{"formula": "Mn2IrAl", "sg": "P4/mmm", "case": "(100)-oriented surface", "xc": "DFT (r2SCAN)", "surface energy γ [J/m²]": 1.9}
{"formula": "Ru3B", "sg": "R-3c", "case": "(01-12)-oriented surface", "xc": "DFT (r2SCAN)", "surface energy γ [J/m²]": 1.9}
{"formula": "Cs4(CN)Br3", "sg": "Aem2", "case": "(101)-oriented surface", "xc": "DFT (r2SCAN)", "surface energy γ [J/m²]": 0.2}
{"formula": "BiHg3Se4Br", "sg": "P63mc", "case": "(10-10) surface", "xc": "r2SCAN+rVV10", "remark": "perhaps lowered by a distortion", "surface energy γ [J/m²]": 0.5}
{"formula": "KNa2LiGe2Si2", "sg": "Pnma", "case": "(011)-oriented surface", "xc": "DFT (r2SCAN)", "surface energy γ [J/m²]": 0.4}
{"formula": "TlCd5O(OH)6F5", "sg": "P1", "case": "(101)-oriented surface", "xc": "r2SCAN+rVV10", "surface energy γ [J/m²]": 0.7}
{"formula": "CdBr2Cl3", "sg": "P-1", "case": "(10-2)-oriented surface", "xc": "r2SCAN+rVV10", "surface energy γ [J/m²]": 0.2}
{"formula": "Sc2Te3", "sg": "Fddd", "case": "(100)-oriented surface", "xc": "r2SCAN+rVV10", "surface energy γ [J/m²]": 0.5}
{"formula": "ZrSnS3", "sg": "Pnma", "case": "(100) surface", "xc": "DFT (r2SCAN)", "surface energy γ [J/m²]": 0.1}
{"formula": "Ca3ScPS3", "sg": "P4/mmm", "case": "(001)-oriented surface", "xc": "DFT (r2SCAN)", "surface energy γ [J/m²]": 0.5}
{"formula": "TiAg4", "sg": "I4/m", "case": "(121) surface", "xc": "DFT (r2SCAN)", "surface energy γ [J/m²]": 1.2}
{"formula": "TiCr3Al2", "sg": "P-3m1", "case": "(11-22)-oriented surface", "xc": "DFT (r2SCAN)", "surface energy γ [J/m²]": 2.0}
{"formula": "Tl5Te2I", "sg": "I4/mcm", "case": "(114)-oriented surface", "xc": "r2SCAN+rVV10", "surface energy γ [J/m²]": 0.3}
{"formula": "4H-Ge", "sg": "P63/mmc", "case": "(10-12) surface", "xc": "DFT (r2SCAN)", "remark": "may be polar", "surface energy γ [J/m²]": 1.2, "measured": "Ge (Fd-3m): surface energy 1.06 J/m² ({111} implied)"}
{"formula": "Ca6Mg3Al", "sg": "P21/m", "case": "(11-2)-oriented surface", "xc": "DFT (r2SCAN)", "remark": "perhaps lowered by a distortion", "surface energy γ [J/m²]": 0.7}
{"formula": "Cr2VTe3", "sg": "P63/mcm", "case": "(10-10)-oriented surface", "xc": "r2SCAN+rVV10", "surface energy γ [J/m²]": 0.8}
{"formula": "Sc2PdGe", "sg": "P21/m", "case": "(11-2)-oriented surface", "xc": "DFT (r2SCAN)", "surface energy γ [J/m²]": 1.2}
{"formula": "Mn2Rh4SnGe", "sg": "P4/mmm", "case": "(111)-oriented surface", "xc": "DFT (r2SCAN)", "surface energy γ [J/m²]": 1.8}
{"formula": "VO", "sg": "R-3m", "case": "(11-1) surface", "xc": "DFT (r2SCAN)", "surface energy γ [J/m²]": 1.6}
{"formula": "SbAs3Te6", "sg": "P21/m", "case": "(102)-oriented surface", "xc": "r2SCAN+rVV10", "surface energy γ [J/m²]": 0.3}
{"formula": "CdTe", "sg": "Pa-3", "case": "(111)-oriented surface", "xc": "r2SCAN+rVV10", "surface energy γ [J/m²]": 0.4}
{"formula": "FeNi2Ge3", "sg": "Pnma", "case": "(021)-oriented surface", "xc": "DFT (r2SCAN)", "surface energy γ [J/m²]": 1.5}
{"formula": "La8Ir5Cu", "sg": "I-4", "case": "(101) surface", "xc": "DFT (r2SCAN)", "remark": "perhaps lowered by a distortion", "surface energy γ [J/m²]": 0.9}
{"formula": "BiInS2", "sg": "P21/m", "case": "(20-1)-oriented surface", "xc": "r2SCAN+rVV10", "surface energy γ [J/m²]": 0.5}
{"formula": "As2Te3", "sg": "P21/c", "case": "(010)-oriented surface", "xc": "r2SCAN+rVV10", "surface energy γ [J/m²]": 0.2}
{"formula": "Hg4Po3Te", "sg": "Pm", "case": "(111) surface", "xc": "r2SCAN+rVV10", "surface energy γ [J/m²]": 0.2}
{"formula": "Sr2FeRuO6", "sg": "C2/m", "case": "(20-1)-oriented surface", "xc": "DFT (r2SCAN)", "remark": "may be polar", "surface energy γ [J/m²]": 1.4}
{"formula": "CrRu4Ga2Al", "sg": "I4/mmm", "case": "(116)-oriented surface", "xc": "DFT (r2SCAN)", "surface energy γ [J/m²]": 2.3}
{"formula": "NbWB2", "sg": "I41md", "case": "(105) surface", "xc": "DFT (r2SCAN)", "surface energy γ [J/m²]": 3.2}
{"formula": "FeTe2", "sg": "C2/m", "case": "(001)-oriented surface", "xc": "r2SCAN+rVV10", "remark": "perhaps lowered by a distortion", "surface energy γ [J/m²]": 0.7}
{"formula": "TaO2", "sg": "Fm-3m", "case": "(210)-oriented surface", "xc": "DFT (r2SCAN)", "surface energy γ [J/m²]": 0.4}
{"formula": "FeTiTe", "sg": "F-43m", "case": "(331) surface, no spin", "xc": "DFT (r2SCAN)", "remark": "may be polar", "surface energy γ [J/m²]": 1.8}